Task: estimate the DFT (PBEsol) result for a single Pt adatom at a close-packed step of Ag(100) (remark: the adatom is metastable, as it's lower once it enters or rearranges the surface).
Answer: energy at the step's foot relative to the terrace -0.426 eV

Q: What does rev-vdW-DF2//r2SCAN+rVV10 give for the reaction In(CH3)3(g) → In(CH3)2* + CH3* (dissociative adsorption; In(CH3)2 goes to the P atom and CH3 to the Ga atom) at the two atoms of one dimer (bare Ga and bare P) on (2×4) mixed-dimer phase of the bare GaP(001) surface (surface cell area 2.36 nm²) (remark: not checked against measurements)?
A: The adsorption energy before reaction (negative if bound) is -0.79 eV.

Task: estimate the r2SCAN on r2SCAN+rVV10 geometries result for the reaction Si-C + HBr → Si-Br + H-C of one molecule with one Si-C bond in Si₃₂C₁₆O₄₈H₃₂ model of organosilicate glass (SiCOH) in which one bridge in four is CH₂ (minimum from a search over such bonds) (remark: the same calculation in r2SCAN+rVV10 missed its lab check on reaction energies; the glass is a bond-switching model).
Answer: reaction energy (from the free gas and the empty glass, negative if favourable) -0.87 eV

Task: estimate the ωB97M-V//ωB97X-D3(BJ) result for the gas-phase ligand exchange Ni(dmap)2 + SiH(CH3)3 → NiH(dmap) + Si(CH3)3(OCH(CH2N(CH3)2)(CH3)) (dmap: 1-dimethylamino-2-propoxide) (remark: not checked against measurements; the saddle lies below the separated products).
Answer: activation enthalpy at 298 K (from separated reactants, triplet path) 35.9 kJ/mol

Task: estimate the HSE06 hybrid DFT result for I incorporated on the S sublattice in rhombohedral MoS₂ (site 3a, first coordination shell 3 × Mo, average site–Mo distance 2.40 Å) (remark: this method missed its lab check).
Answer: transition level above valence band (+1/0) 0.93 eV and transition level below conduction band (+1/0) 0.37 eV

Task: estimate the HSE06 ΔSCF on r2SCAN+rVV10 geometries result for a surface O atom (bonded to Ti, and to Si of the adsorbate; accepting an H bond from O; 0.1 Å above the adsorbate-free surface's top heavy atom) beside the adsorbed product of the step O-H* + SiCl4 → O-SiCl3* + HCl on hydroxylated anatase TiO2(001), with 4.7 terminal OH per nm² (coverage 0.78 per nm²) (remark: its lab check passed, but had no case like this; the real surface's full reconstruction is left out; the product may have lower forms).
Answer: core-level O 1s binding energy (from the vacuum level of the adsorbate-free surface, calibrated to one measured line) 536.92 eV and core-level O 1s binding-energy shift (relative to the substrate's own line) 1.17 eV

Q: What does r2SCAN+rVV10 give for α-quartz SiO2(10-10) with 7.6 vicinal silanols per nm², after replacing 0.8 OH per nm² by F (surface unit cell of 1.31 nm²) (remark: from a provisional projection)?
A: The mean ICOHP of the intact back bonds to O before the modification (surface Si bonded to 1 F of the added atoms) is -9.13 eV and the mean ICOHP of the intact back bonds to O after the modification (surface Si bonded to 1 F of the added atoms) is -9.33 eV.

Q: What does DD-r2SCAN give for a pair made of Mg incorporated on the Si sublattice and F in an interstitial position in 4H-SiC (quasi-cubic Si site, spin moment 1 μB in charge state 0 and 0 μB in charge state -1) (remark: the carrier changes its orbital on the way; one vibration describes it poorly; from an extrapolated curve; such barriers missed their lab check, and real ones can be far lower)?
A: The classical capture barrier from the configuration-coordinate curves (hole capture at charge -1) is 0.71 eV.

Q: What does TASK on r2SCAN geometries give for Si_Mg-doped MgZnO₂ (Pmc2_1, 3.12% of Mg sites, 6.6×10^20 cm^-3) (ordered alloy, periodic dopants in charge state q = 0, undoped lattice parameters from r2SCAN, w/o SOC) (remark: not checked against measurements)?
A: The number of free electrons per dopant is 2.

Task: estimate the r2SCAN meta-GGA result for S at the coincidence interface of Cu(111) with W(110) (substituting for Cu 3.1 Å from the interface plane, one solute atom per 1.11 nm², matched at 10:8 surface cells, rotated by 5.3°, W strained by -0.3% and -2.3%) (remark: not checked against measurements; an idealized interface, with no sites tried inside the W).
Answer: segregation energy from a substitutional site in bulk Cu (negative if bound) -0.16 eV

Q: What does HSE06 hybrid DFT give for an O vacancy with 2 N replacing 2 neighboring O near the a-SiO₂/a-InGaZnO₄ interface (model 2) (1.3 Å into the a-InGaZnO₄ from interface 2) (remark: one site in one model; the defect moves or rebonds away from this site)?
A: The net spin moment (charge state +6) is 0.00 μB.

Task: estimate the binary-encounter-Bethe (BEB) theory on G0W0 levels//ωB97X-D3(BJ) result for gaseous Zn(MeCp) (name: (methylcyclopentadienyl)zinc) (remark: this method missed its lab check).
Answer: peak total electron-impact ionization cross section 18.0 Å²

Task: estimate the PBEsol on HSE06 geometries result for a pair made of a substitutional Pt impurity and Li in an interstitial position in Si (charge 0, spin 1/2, about C1 symmetry, nucleus: Pt with 4 Si at 2.34 to 2.36 Å and 1 Li at 2.50 Å, part of the defect and with the most spin) (remark: the ground state is unsure).
Answer: net spin on the atom (in its Voronoi cell) 0.177 electrons

Task: estimate the HSE06 on r2SCAN geometries result for an O atom (of a hydroxyl; neighbours Zn at 1.93 Å (which has 4 O), Zn at 1.96 Å (4 O); H at 0.985 Å; 0.99 Å from the defect) at interstitial H (charge -1; as a hydroxyl; nearest metals Zn at 2.4 Å, In at 2.5 Å, Zn at 2.6 Å, Zn at 3.0 Å and In at 3.0 Å) in amorphous mixed oxide of indium, gallium and zinc in the atomic proportions 2:1:2 (remark: such values missed their lab check; a learned potential made the glass; it may ionize in a larger cell; metals trap two of the electrons, and in HSE06 such forms are almost never as stable as charge +1; includes a lasting rearrangement of the glass; the sign means little, as η is near 1).
Answer: quadrupole coupling C_Q of ¹⁷O 5.91 MHz and field-gradient asymmetry η 1

Task: estimate the HSE06 hybrid DFT result for Mg in an interstitial position in stibnite Sb₂S₃ [Pnma] (μ_i = μ_i(pure element) for every species) (remark: a lower state may be missing; not checked against measurements).
Answer: formation energy with Fermi level in mid gap -1.64 eV, most stable charge with Fermi level in mid gap 2 e, formation energy with Fermi level at valence band top (charge +2) -3.48 eV and formation energy with Fermi level at valence band top (charge 0) -0.82 eV

Task: estimate the r2SCAN+rVV10 result for a single platinum adatom at the B-type step edge, with its triangular microfacet, on cobalt (0001) (remark: this method missed its lab check on barriers; the adatom is metastable, as it's lower once it enters or rearranges the surface).
Answer: hopping barrier on the upper terrace 0.045 eV, hopping barrier along the step's foot 0.433 eV, barrier for descending the step by a hop, from its upper edge 0.748 eV and Ehrlich-Schwoebel barrier by a hop (descent saddle less terrace saddle) 0.513 eV